DFT results

1. PdNbTi in #164: r2SCAN meta-GGA Ti 3d orbital occupancy per atom 2.8, DOS-weighted average of E − E<sub>F</sub> over occupied Ti 3d states -1.60 eV, Nb 4d orbital occupancy per atom 4.4, DOS-weighted average of E − E<sub>F</sub> over occupied Nb 4d states -1.77 eV, Pd 4d orbital occupancy per atom 9.1, DOS-weighted average of E − E<sub>F</sub> over occupied Pd 4d states -3.58 eV
2. HfTh<sub>2</sub>Ca<sub>3</sub>As<sub>6</sub> in #12: r2SCAN+rVV10 Th 6d orbital occupancy per atom 2.5, Th 5f orbital occupancy per atom 0.6, band center ε_5f − E<sub>VBM</sub> of occupied Th states -1.28 eV, Hf 5d orbital occupancy per atom 2.6, As 4s orbital occupancy per atom 1.6, band center ε_4s − E<sub>VBM</sub> of occupied As states -9.96 eV
3. Zr3Cu2 in P4/mmm: r2SCAN meta-GGA Zr 4d orbital occupancy per atom 3.2, DOS-weighted average of E − E<sub>F</sub> over occupied Zr 4d states -1.77 eV, Cu 3d orbital occupancy per atom 9.6, DOS-weighted average of E − E<sub>F</sub> over occupied Cu 3d states -3.41 eV
4. BiBa<sub>5</sub>P<sub>2</sub> in #140: r2SCAN+rVV10 Ba 5p orbital occupancy per atom 6.0, DOS-weighted average of E − E<sub>F</sub> over occupied Ba 5p states -14.40 eV, Bi 6s orbital occupancy per atom 1.8, DOS-weighted average of E − E<sub>F</sub> over occupied Bi 6s states -10.43 eV, Bi 6p orbital occupancy per atom 4.9, DOS-weighted average of E − E<sub>F</sub> over occupied Bi 6p states -1.92 eV
5. CrI<sub>2</sub>·2H<sub>2</sub>O in #12: r2SCAN+U+rVV10 Cr 3d orbital occupancy per atom 4.5, band center ε_3d − E<sub>VBM</sub> of occupied Cr states -2.16 eV, O 2p orbital occupancy per atom 5.0, band center ε_2p − E<sub>VBM</sub> of occupied O states -7.18 eV, H 1s orbital occupancy per atom 0.4, band center ε_1s − E<sub>VBM</sub> of occupied H states -9.58 eV
6. α-P<sub>4</sub>S<sub>3</sub>I<sub>2</sub>: r2SCAN+rVV10 P 3p orbital occupancy per atom 3.1, S 3p orbital occupancy per atom 4.3, I 5p orbital occupancy per atom 5.1, band center ε_5p − E<sub>VBM</sub> of occupied I states -1.81 eV
7. Cu<sub>11</sub>Ca<sub>3</sub> in #71: r2SCAN meta-GGA Cu 3d orbital occupancy per atom 9.8, DOS-weighted average of E − E<sub>F</sub> over occupied Cu 3d states -3.04 eV
8. VCuBaS<sub>3</sub> in #63: r2SCAN meta-GGA S 3p orbital occupancy per atom 5.0, DOS-weighted average of E − E<sub>F</sub> over occupied S 3p states -3.49 eV